Calculated properties

With r2SCAN with hybrid band edges, we obtain for an a-Y0.9Zn0.1O1.45 gate dielectric on GaN (remark: a learned potential made the glass) a valence band discontinuity (barrier for holes) of 1.021 eV.

Calculations on an a-Ta0.9Lu0.1O2.4 gate dielectric on GaN with r2SCAN (remark: a learned potential made the glass) yield a gate insulator density ρ_ins of 7.033 g/cm3 and an electronic dielectric constant of the gate insulator of 3.864.

Calculations on an Y3Cu gate electrode on a-ZrO2 with r2SCAN (remark: a learned potential made the glass; this method failed a lab check: effective work function on HfO₂) yield a Φ_m,eff of 3.568 eV.

With r2SCAN+rVV10, we obtain for a hexagonal MoS2 (0001)/BaCu2Se2 (100) stack a separation work of 0.55 J m-2, a shortest nearest-neighbour distance across the interface of 2.22 angstrom and a dipole-induced potential shift at the interface of 0.02 eV.

Calculations on MgCN2 (01-12) contacted by Fe3Al2Si4 (001) with r2SCAN+rVV10 with HSE06 band edges (remark: this method failed a lab check: a barrier's change between two metals on one substrate) yield an n-type barrier height of 1.32 eV and a p-type barrier height of 3.70 eV.

With r2SCAN+rVV10, we obtain for a CuGaSe2 (110)/MgTe2 (110) stack a separation work of 0.49 J m-2, a shortest nearest-neighbour distance across the interface of 2.62 angstrom and a dipole-induced potential shift at the interface of 0.18 eV.

Calculations on Ag (111) on top of In2O3 (0001) (corundum structure) with r2SCAN+rVV10 with HSE06 band edges yield an n-type barrier height of 0.20 eV. As measured, Ag on In2O3 has a Schottky barrier for electrons of 0.22 eV (single crystal, melt-grown, cleaved in ultrahigh vacuum).

With r2SCAN+rVV10, we obtain for ML Sb2Te3 supported on Mo (100) (remark: the sheet didn't stay whole) an unrelaxed work of separation W_sep of 3.960 J m-2, an interlayer distance of 1.878 angstrom, a WF of the contact of 3.958 eV and a vacuum level change (sheet-covered minus bare surface) of 0.453 eV.

With HSE06 + SOC, we obtain for an In0.4375Al0.375Ga0.1875Sb/Ga0.125In0.875Sb heterostructure, (001) orientation, at the in-plane lattice constant of InSb (remark: a layer has next to no gap) a barrier height for electrons going from In0.4375Al0.375Ga0.1875Sb to Ga0.125In0.875Sb of -0.359 eV, a barrier height for holes going from In0.4375Al0.375Ga0.1875Sb to Ga0.125In0.875Sb of -0.053 eV, a computed E_g(In0.4375Al0.375Ga0.1875Sb) of 0.388 eV and a computed E_g(Ga0.125In0.875Sb) of -0.024 eV.

Calculations on Ta (110) on top of YOF (0001) (rhombohedral oxyfluoride type) with r2SCAN+rVV10 with HSE06 band edges yield an n-type barrier height of 2.59 eV.

With dielectric-dependent PBE0, we obtain for an a-Lu0.8Hf0.2O1.6 gate dielectric on Ge (remark: a learned potential made the glass; this method failed its lab check) a computed band gap of the dielectric of 5.814 eV.

Calculations on CuPd (110) on top of WO2 (100) (tugarinovite type) with r2SCAN+rVV10 yield an ideal work of separation (W_sep) of 1.89 J m-2, a work of adhesion (capped at twice the metal surface energy) of 1.89 J m-2, a θ_c of 92 ° and an interfacial distance of 1.92 angstrom.

Calculations on a film of Zr2Si on ZnO (10-10) with r2SCAN with HSE06 band edges (remark: this method failed its lab check) yield an n-type barrier height of -0.40 eV and a p-type barrier height of 2.90 eV.

With r2SCAN with HSE06 band edges, we obtain for a film of Ni2B on α-Ga2O3 (0001) (remark: this method failed its lab check) an n-type barrier height of 0.60 eV and a p-type barrier height of 4.03 eV.

With r2SCAN+rVV10, we obtain for a GeSb2Te4 (0001)/GaGeTe (0001) stack a separation work of 0.28 J m-2, a shortest nearest-neighbour distance across the interface of 4.12 angstrom and a dipole-induced potential shift at the interface of -0.02 eV.

Calculations on C substituting for As or P at the In0.5Al0.5As/InP(001) interface (1.43×10¹⁴ per cm²) with r2SCAN yield an energy to transfer the dopant from the InP interior to the interface of -0.28 eV, an energy to transfer the dopant from the In0.5Al0.5As interior to the interface of 0.18 eV and an energy change on moving the impurity from the interior of InP to the interior of In0.5Al0.5As of -0.46 eV.